Computed values

thermal Ni ALD on Ni(111) with Ni(iPr-dad)2 as the precursor and HCOOH as the co-reactant, doses: 10 Pa for 2 s then 100 Pa for 10 s, with 5 s purges, iPr-dad: 1,4-diisopropyl-1,4-diazabutadiene by a mean-field microkinetic model on optB88-vdW//rev-vdW-DF2 (worse than guessing on published processes) (remark: this model missed its lab check; the model has no sink for the precursor's carbon, so any that stays limits growth; near this end, the cycles swing, perhaps falsely, and their mean is taken) => ALD window lower temperature limit, 50–400 °C scan 325 °C
C-type Dy2O3, Ag on Dy's site, on the 8a site with 6 O neighbours at a mean 2.28 Å by DD-RSH-CAM (remark: less sure for a partly filled d or f shell; the host's gap may be too wide) => transition level ε(−/0) measured from the VBM 2.55 eV, transition level ε(−/0) measured down from the CBM 4.18 eV, transition level ε(2−/−) measured from the VBM 3.29 eV, transition level ε(2−/−) measured down from the CBM 3.43 eV
reaction Al(C2H5)* → Al* + C2H5* on Al/Cu-terminated η2-CuAl(001) (axes b < c < a) by harmonic transition-state theory on r²SCAN+rVV10//rev-vdW-DF2 (remark: the same calculation in rev-vdW-DF2 missed its lab check on barriers) => log10 of the rate constant of the forward reaction in s⁻¹ at 200 °C 8.3, log10 of the rate constant of the forward reaction in s⁻¹ at 300 °C 8.9, log10 of the rate constant of the forward reaction in s⁻¹ at 400 °C 9.4, log10 of the site-normalized backward rate constant in s⁻¹ at unit coverages, 300 °C 7.8
zinc blende boron monophosphide (F-43m), La atom occupying a B lattice site (LaB), q = +1, S = 1/2, La relaxed off-site, no electron-phonon scattering, defect density 1e20 cm⁻³ by r²SCAN + T-matrix and Boltzmann transport (remark: this method missed its lab check on dopants that give free carriers; leaves out scattering by the defect's spin or reorientation; rough, as its electronic state depends on the k-points; rough, as an atom is too loosely held to be harmonic) => phononic thermal conductivity kph at 200 K 119 W/(m·K), phononic thermal conductivity kph at 400 K 81.4 W/(m·K), phononic thermal conductivity kph at 600 K 65.6 W/(m·K)
HfZrO4 (P21), Gd on Hf's site, an ordered alloy, in the growth that favours it most, with chemical potentials relative to the elements of -7.92 eV for Gd and -9.21 eV for Hf by r²SCAN with HSE06 band edges (remark: the guest's 4f shell is frozen; not checked against measurements) => defect formation energy at the valence band maximum (q = +1) 1.28 eV, defect formation energy at the valence band maximum (q = -1) 2.66 eV, defect formation energy E^f for a mid-gap Fermi level -0.19 eV
ZrCl4 adsorbed on bare IrO2(110), coverage 0.83 per nm², intact by r²SCAN+rVV10 (remark: partly dissociated, with a bond stretched by over 18%; the thin slab distorts; at best metastable, as a reacted form is lower in r2SCAN+rVV10) => adsorbate charge state from Bader charge analysis (net charge, electron gain negative) 0.30 e, Δφ upon adsorption 0.72 eV
hydroxylated monoclinic ZrO2 (-111) facet with 4.5 μ-OH groups per nm², Cl atom (bonded to Si; accepting an H bond from O) of intact adsorbed SiCl4, adsorbate coverage of 0.75 per nm² by r²SCAN ΔSCF on r²SCAN+rVV10 geometries (remark: its lab check passed, but had no case like this; partly dissociated, with a bond stretched by over 18%; a bond of the surface opens) => BE(Cl 2p3/2) relative to E_vac of the surface prior to adsorption (single-line experimental calibration) 203.32 eV
ordered Ga0.25Al0.75P (P-43m), Ag atom occupying a Ga lattice site (AgGa), ordered phase of the alloy by HSE06 => ZPL position for electron capture by a center of charge -1 1.09 eV, relaxation energy for electron capture in charge state -1 0.18 eV, average phonon energy for electron capture in charge state -1 38 meV, lower bound on the HR factor for electron capture at charge -1 4.8, classical activation energy for non-radiative electron capture by a centre of charge -1 1.13 eV, photoluminescence peak energy for radiative recombination of a conduction-band electron with the defect in charge state -1 0.91 eV
gas-phase reaction TaF4(NMe2) → TaHF4 + MeN=CH2 by transition-state theory on ωB97M-V//PBE0-D3(BJ) (remark: not checked against measurements; the saddle lies below the separated products) => log10 k_uni (s⁻¹) in the high-pressure limit at 400 °C -1.1
AlN (aluminium nitride), Ir atom occupying an Al lattice site (IrAl), charge +1, spin 1/2, about C1 symmetry, nucleus: Al with 4 N at 1.88 to 1.92 Å, 3.23 Å from the atom with the most spin by HSE06 (remark: the isotropic part lacks core polarization) => ²⁷Al isotropic hyperfine coupling constant 10.6 MHz, axial part b of the aluminum-27 hyperfine interaction (A∥ = A_iso + 2b) 0.92 MHz
elementary step HI_ad → H_ad + I_ad on the Ru(0001) surface in the presence of 2.0 coadsorbed CH2CHCHCH2 per nm², A = 1.02 nm² by harmonic transition-state theory on optB88-vdW//rev-vdW-DF2 (remark: the same calculation in rev-vdW-DF2 missed its lab check on clean surfaces' barriers; any barrier to entering the layer is left out) => log10 γ (reaction probability per gas-phase collision with the surface, no blocking by the layer, 300 °C) 0.0
otherwise Cl-terminated Ge(001)-(2×1), reaction Cl* + H* → HCl(g) (recombinative desorption) at the two atoms of one dimer (Ge-Cl and Sn-H), surface supercell of 2.56 nm² by r²SCAN+rVV10 => d(Cl–H) at the TS (bond formed) 1.60 Å, d(Sn–H) at the TS (bond cleaved) 2.03 Å, d(Ge–Cl) at the TS (bond cleaved) 2.39 Å, lower bound on ν_imag at the transition state 772 cm-1
amorphous ternary oxide containing indium and gallium in a mole ratio of 1 to 1, In atom (neighbours O at 2.12, 2.14, 2.15 and 2.23 Å; H at 1.80 Å; nearest metal In at 3.24 Å; 1.8 Å from the defect) at an O vacancy holding two H (charge 0; as two H on metals; the missing O was bonded to 2 In and 2 Ga; nearest metals Ga at 2.2 Å, Ga at 2.2 Å, In at 2.3 Å, In at 2.8 Å and In at 3.4 Å) by HSE06 on r²SCAN geometries (remark: such values missed their lab check, which had only other elements; a learned potential made the glass) => ¹¹⁵In NQCC (C_Q) 280 MHz, electric-field-gradient (EFG) asymmetry η 0.80
free-standing (001) slab of polar orthorhombic (Pca21) ZrO2 with 6 cation layers, polar axis ∥ c, 1×2 cell (53 Å²), per cell: 2 OH⁻ added on the (+) face, as many H⁺ on the (−) face, 1 mid-film Zr replaced by Ca, 1 O vacancy by one-shot HSE06 on r²SCAN+rVV10 orbitals and geometries (remark: not checked against measurements; includes a rearrangement of a face) => E_sol(Ca) per Ca, rocksalt CaO absorbed, monoclinic ZrO2 expelled -0.259 eV per Ca
the aqueous cleavage of the In-P bond of In(OH)2(H2O)-PH2 (a cluster model of InP) by OH⁻, 4 further explicit waters, etchant at 1 mol/L, hydrolysis by ωB97M-V/C-PCM//B3LYP-D4 (remark: this method missed its lab check; the metal has fewer neighbors than in many solids, so may react far more easily than its film; the metal may hold too few waters; ωB97M-V's barriers on metals are below measured ones) => maximum Gibbs energy rise from the reactants or any minimum to a later transition state at 25 °C 103.2 kJ/mol, lg(k/s⁻¹) per bond from Eyring theory at 25 °C and c(etchant) = 1 mol/L -5.3
Pd (palladium) (Fm-3m), Br_i diffusion, HBr and H2 partial pressures of 1 bar each, dilute-solution approximation, compound formation neglected by r²SCAN+rVV10 + harmonic transition-state theory on rescaled r²SCAN geometries and vibrations (remark: not checked against measurements; run without spin, though r2SCAN would give the crystal moments; the small cell strains the interstitial, raising its energy; the small cell strains the saddle, raising its energy; the barrier differs much at the rougher settings that chose the path) => log₁₀[Φ/(atoms m⁻¹ s⁻¹)] at 100 °C -49.0, log₁₀[Φ/(atoms m⁻¹ s⁻¹)] at 400 °C -19.3, log₁₀[Φ/(atoms m⁻¹ s⁻¹)] at 800 °C -5.5
Si(OEt)4 adsorbed on amorphous HfO2 with 6.7 F per nm², associative (non-dissociative) adsorption at 0.84 nm⁻² by r²SCAN+rVV10 (remark: not checked against measurements; one small patch, and a learned potential made the glass; the surface is metastable, as it has a lower form) => adsorption energy, negative when adsorption is favourable -2.42 eV
BeO (P63mc), wurtzite structure, in tension along [0001], other stresses relaxed by PBEsol (remark: not checked against measurements) => nominal tensile strain at the stress maximum 10.9 %
amorphous ternary oxide containing indium and zinc in a mole ratio of 1 to 3, Zn atom (bonded to 4 O; 3.50 Å from the defect) at an O vacancy (charge +2; the missing O was bonded to 1 In and 2 Zn; nearest metals Zn at 2.2 Å, In at 2.2 Å, Zn at 2.2 Å, Zn at 2.5 Å and Zn at 2.8 Å) by LAK on r²SCAN geometries (remark: such values missed their lab check; a learned potential made the glass) => electric quadrupole interaction constant C_Q(⁶⁷Zn) 21.7 MHz
atomic N adsorbed on amorphous Ta2O5 with 4.7 OH per nm², coverage 0.79 per nm² by r²SCAN+rVV10 (remark: one small patch, and a learned potential made the glass; the surface is metastable, as it has a lower form; a bond of the surface opens) => closest bonding distance of adsorbate N to surface Ta 2.00 Å, closest bonding distance of adsorbate N to surface O 1.32 Å
α-cristobalite SiO2(101) with 4.9 single silanols per nm², band of the umbrella of CH3 bonded to O (mixed with the antisymmetric deformation of CH3 bonded to O; 3 modes per cell) at the reacting site after the step O-H* + Si(nPr)(OMe)3 → O-Si(nPr)(OMe)2* + MeOH, 1.6 nm² cell by PBEsol (remark: not checked against measurements; the product may have lower forms) => out-of-plane IR intensity per cell 2.2 km/mol
elementary step CHC(C)O* + * → CCO* + CH* on Ir(100) by harmonic transition-state theory on rev-vdW-DF2 (remark: this method missed its lab check on barriers) => log10 of the rate constant of the forward reaction in s⁻¹ at 200 °C 5.9, log10 of the rate constant of the forward reaction in s⁻¹ at 300 °C 7.3, log10 of the rate constant of the forward reaction in s⁻¹ at 400 °C 8.3, log10 of the site-normalized backward rate constant in s⁻¹ at unit coverages, 300 °C -3.2
a free-standing (10-10) film of 6 cation layers cut from wurtzite (P63mc) ZnO, 2×1 cell, bare, doped with 1 Mg for Zn per 34 Å² cell, dopants in the outermost cation layer by one-shot HSE06 on r²SCAN+rVV10 orbitals and geometries (remark: not checked against measurements) => solution energy (taking up rock-salt MgO and giving off wurtzite ZnO) 0.169 eV per Mg
a-InGaZnO (In:Ga:Zn = 3:1:1), O atom (neighbours Ga at 1.86 Å (which has 4 O), Ga at 2.09 Å (4 O), In at 2.17 Å (6 O), In at 2.33 Å (6 O); 2.36 Å from the defect) at an O vacancy (charge 0; the missing O was bonded to 1 In and 2 Ga; nearest metals In at 1.5 Å, Ga at 1.6 Å, Ga at 2.4 Å, Zn at 2.7 Å and In at 3.4 Å), spectrum broadened by 1 eV, photon energies calibrated using the experimental ZnO peak by r²SCAN with half a core hole (remark: such values missed their lab check; a learned potential made the glass) => O K-edge absorption onset at a cross section of 0.25 Mb 532.25 eV, absorption-weighted mean photon energy ⟨E⟩ at the O K edge from 528 to 548 eV 538.47 eV, O K-edge XAS peak position (1st of 2 peaks) 534.4 eV, O K-edge absorption peak energy (2nd of 2 peaks) 538.9 eV
dissociation of adsorbed CuI into Cu and I on the Al-terminated (001) surface of θ-CuAl2 at a C2H5 precoverage of 6.2 nm⁻², A = 1.46 nm² by r²SCAN+rVV10//rev-vdW-DF2 (remark: the same calculation in rev-vdW-DF2 missed its lab check on clean surfaces' barriers; the layer has a lower arrangement that the search missed; the barrier may be too high, as the path starts above the reactants' lowest state; the saddle has no imaginary mode on a rigid slab; the surface itself rearranges) => saddle-point energy with respect to the gaseous reactant -2.24 eV, change in transition-state energy from the clean surface, with both energies relative to the gas 1.15 eV
reactant complex (RC) of the protolysis Ta(NH2)F4(g) + NH3(g) → Ta(NH2)2F3(g) + HF(g), spin multiplicity 1 by ωB97X-D3(BJ) => d(H–F) for the bond formed by the reaction 2.50 Å, Mayer bond order (MBO) of the H–F bond created during the reaction 0.00
Sn replacing Ga near the interface of an amorphous HfO2 layer on amorphous InGa3Zn2O8, 1.2 Å into the a-InGa3Zn2O8 from interface 1 by HSE06 (remark: one site in one model; shallow levels aren't counted; includes a wider rearrangement of the stack) => charge state stable throughout the band gap of amorphous InGa3Zn2O8 1 e
oxidation of the Ge–Ge bond in the germanium cluster model GeH2(GeH3)–GeH3 by HO2⁻ in aqueous solution, 1 further explicit water, etchant at 1 mol/L, one-step oxidation by ωB97M-V/C-PCM//B3LYP-D4 (remark: this method missed its lab check; with so few waters the separated reactants lie too high, so the etchant seems too reactive) => ΔGRC relative to isolated reactants (T = 25 °C) 37.0 kJ/mol, ΔG‡ relative to separated reactants for 2 Ge-O bonds forming, Ge-Ge bond breaking and O-O bond breaking, 25 °C 93.8 kJ/mol, product-complex free energy at 25 °C, referenced to the free reactants -322.3 kJ/mol
otherwise clean InSb(110) surface, reaction H2(g) + CH3* → H* + CH4(g) (exchange with a surface group; the molecule's H atom bonds to the surface group's C atom, and the rest of the molecule stays on the surface) at a surface In atom, next to an H-covered Sb atom, in-plane cell area 1.80 nm² by r²SCAN+rVV10 => zero-point correction to Ea from the adsorbed state 0.01 eV, zero-point vibrational contribution to the energy of the activated complex, relative to the separated reactants 0.06 eV, change in zero-point energy on adsorption, before reaction 0.05 eV, zero-point vibrational energy (ZPVE) correction to the reaction energy between separated reactants and separated products 0.14 eV
gas-phase dissociative ionization e⁻ + Pt(CO)2(NCMe) → Pt(CO)(NCMe)⁺ + CO + 2 e⁻, NCMe: acetonitrile by PBE0-D3(BJ)//ωB97X-D3(BJ) (remark: not checked against measurements) => thermochemical threshold at 0 K 8.65 eV
single gold adatom at an A-type step, with its square microfacet, on Zr(0001) by transition-state theory on RPBE with PBEsol's prefactor (remark: the same calculation in r2SCAN+rVV10 missed its lab check on barriers; the program warned about an electronic state; the slab's magnetism may be an artefact) => rate constant k(25 °C) per path for descent of the step by hopping 4e+06 s⁻¹, rate constant k(100 °C) per path for descent of the step by hopping 5.2e+07 s⁻¹, rate constant k(250 °C) per path for descent of the step by hopping 9.9e+08 s⁻¹, rate constant k(400 °C) per path for descent of the step by hopping 5.1e+09 s⁻¹
clean (100) facet of MgO, ordered monolayer of the thiol C12H26S (R-SH → RS* + H*, R = dodecyl, H* on a surface anion), Γ = 4.55 molecules nm⁻², 2/cell by rev-vdW-DF2 (remark: this kind of calculation missed its lab check; such tilts were far too large; protons moved, so the layer isn't quite the equation's product) => avg. tail tilt vs. surface normal 39.5 degrees